First-principles data

Formula	Symmetry	Method	DOS within ~0.4 eV of EF [states/eV per atom]
Ti2Co2GeSi	Pmn21	vdW-DF-C09	0.793